rhombohedral BaCaSeTe (#160) was studied in HSE06, where its density equals 4.643 g/cm^3, its average nearest-neighbor distance equals 3.169 angstrom, its lattice parameter a equals 4.586 angstrom, its lattice parameter c equals 22.62 angstrom and its mean bond length between the Ca site and its 6 nearest neighbours equals 3.148 angstrom.